TaRh2Pt3 (space group Fddd) | DFT-r2SCAN | wavelength (dip in reflectance) 460 nm | reflectance (dip in reflectance) 57 %
Ni₄Ca₂SiP₃ (space group P4mm, tetragonal) | DFT-r2SCAN | wavelength (dip in reflectance) 530 nm | reflectance (dip in reflectance) 35 %
B2 AlRu | DFT-r2SCAN | wavelength (dip in reflectance) 530 nm | reflectance (dip in reflectance) 21 %
Be₄B (space group P4/nmm, tetragonal) | DFT-r2SCAN | wavelength (dip in reflectance) 510 nm | reflectance (dip in reflectance) 35 %